DFT results

Ga6PAs5 in P3m1
functional: PBEsol
hole effective mass (harmonic mean over directions): 0.092 m_e